ordered AlP₀.₂₅Sb₀.₇₅ (P3m1)
functional: PBEsol
wavenumber of the lowest-lying optical phonon at the Brillouin zone centre (negative if imaginary): 40.02 cm⁻¹

Si₃C (Imm2)
functional: PBEsol
wavenumber of the lowest-lying optical phonon at the Brillouin zone centre (negative if imaginary): 61.37 cm⁻¹

CoMnZrGe (F4̄3m), +3% biaxial strain in the (001) plane
functional: PBEsol
wavenumber of the lowest-lying optical phonon at the Brillouin zone centre (negative if imaginary): 169.2 cm⁻¹

Zn₂NbTi (P4/mmm), +1% uniaxial strain along [100]
functional: HSE12
wavenumber of the lowest-lying optical phonon at the Brillouin zone centre (negative if imaginary): 162.8 cm⁻¹

Ru₅TaSi₄ (P4/mmm)
functional: HSEsol
remark: doubtful
wavenumber of the lowest-lying optical phonon at the Brillouin zone centre (negative if imaginary): -34.94 cm⁻¹

Pd₃NiRu₄P₄ (P4̄3m)
functional: SevenNet-0 (machine-learned potential)
wavenumber of the lowest-lying optical phonon at the Brillouin zone centre (negative if imaginary): 52.08 cm⁻¹

Ir₅Ru (Cmmm)
functional: SevenNet-l3i5 (machine-learned potential)
wavenumber of the lowest-lying optical phonon at the Brillouin zone centre (negative if imaginary): 87.00 cm⁻¹

ordered Al₀.₂₅In₀.₇₅P (P4̄3m)
functional: PBEsol
wavenumber of the lowest-lying optical phonon at the Brillouin zone centre (negative if imaginary): 64.02 cm⁻¹
signed birefringence (n_ε − n_ω): 0.000